First-principles data

LuZrSbO$_{6}$ (P312) (lattice parameters set to LaZrSbO$_{6}$ values) was studied in SevenNet-l3i5 (machine-learned potential), where its shear modulus (Hill average) equals 46.74 GPa, its Young's modulus (Hill average) equals 118.7 GPa, its elastic constant C11 equals 195.0 GPa, its elastic constant C12 equals 80.23 GPa, its elastic constant C13 equals 38.04 GPa and its elastic constant C33 equals 113.5 GPa.

Fe$_{2}$Ni$_{3}$Ge (P-3m1) was studied in SevenNet-l3i5 (machine-learned potential), where its shear modulus (Hill average) equals 30.42 GPa, its Young's modulus (Hill average) equals 85.81 GPa, its elastic constant C11 equals 264.1 GPa, its elastic constant C12 equals 148.0 GPa, its elastic constant C13 equals 80.92 GPa and its elastic constant C33 equals 291.6 GPa.

InGa$_{4}$Al$_{2}$As$_{7}$ (R3m) was studied in SevenNet-0 (machine-learned potential), where its shear modulus (Hill average) equals 25.14 GPa, its Young's modulus (Hill average) equals 65.78 GPa, its elastic constant C11 equals 95.12 GPa, its elastic constant C12 equals 40.51 GPa, its elastic constant C13 equals 35.27 GPa and its elastic constant C33 equals 101.7 GPa.

Within r2SCAN, Sr$_{2}$PbSb$_{2}$ (Cmc2$_{1}$) is found to have a shear modulus (Hill average) of 14.08 GPa, a Young's modulus (Hill average) of 36.86 GPa, a Poisson's ratio (Hill average) of 0.309, a longitudinal speed of sound in a polycrystal of 2.962 km/s and a transverse speed of sound in a polycrystal of 1.557 km/s.

Within PBEsol, Cs$_{3}$SO$_{4}$F (I4/mcm) is found to have a shear modulus (Hill average) of 13.01 GPa, a Young's modulus (Hill average) of 33.74 GPa, an elastic constant C11 of 38.71 GPa, an elastic constant C12 of 19.51 GPa and an elastic constant C13 of 21.10 GPa.

Within PET-OMat-S (machine-learned potential), MgCd$_{3}$Se$_{3}$Te (Amm2) is found to have a shear modulus (Hill average) of 14.64 GPa, a Young's modulus (Hill average) of 39.30 GPa, a Poisson's ratio (Hill average) of 0.343, a longitudinal speed of sound in a polycrystal of 3.528 km/s, a transverse speed of sound in a polycrystal of 1.727 km/s and an elastic Debye temperature of 184.4 K.

Within PET-OMat-S+D3(BJ) (machine-learned potential), Bi$_{4}$Sb$_{2}$Se$_{9}$ (Cm) is found to have a shear modulus (Hill average) of 19.23 GPa, a Young's modulus (Hill average) of 49.41 GPa and a Poisson's ratio (Hill average) of 0.285.

Within PET-OMat-S (machine-learned potential), Hf$_{5}$IrIn$_{4}$ (P4/mmm) is found to have a shear modulus (Hill average) of 46.17 GPa, a Young's modulus (Hill average) of 121.1 GPa, an elastic constant C11 of 168.1 GPa, an elastic constant C12 of 76.80 GPa, an elastic constant C13 of 82.41 GPa and an elastic constant C33 of 146.4 GPa.

Within SevenNet-l3i5 (machine-learned potential), Mg2Co2Sn (P4/mbm) is found to have a shear modulus (Hill average) of 22.67 GPa, a Young's modulus (Hill average) of 61.95 GPa, an elastic constant C11 of 128.5 GPa, an elastic constant C12 of 91.60 GPa, an elastic constant C13 of 50.64 GPa and an elastic constant C33 of 86.82 GPa.

Within r2SCAN+D3(BJ), COTe (R3m) is found to have a shear modulus (Hill average) of 4.07 GPa, a Young's modulus (Hill average) of 10.06 GPa, an elastic constant C11 of 9.59 GPa, an elastic constant C12 of 3.19 GPa and an elastic constant C13 of 1.51 GPa.

Na$_{2}$MgSnCl$_{6}$ (R3) was studied in PBEsol, where its shear modulus (Hill average) equals 11.19 GPa, its Young's modulus (Hill average) equals 29.91 GPa, its elastic constant C11 equals 44.65 GPa, its elastic constant C12 equals 23.56 GPa and its elastic constant C13 equals 24.24 GPa.

Within r2SCAN, CaMnF$_{6}$ (P312) is found to have a shear modulus (Hill average) of 20.13 GPa, a Young's modulus (Hill average) of 52.74 GPa, a largest spin moment on one atom of 2.772 μB, an energy relative to the R-3 structure of 5.85 meV/atom, a Poisson's ratio (Hill average) of 0.310 and a longitudinal speed of sound in a polycrystal of 4.776 km/s.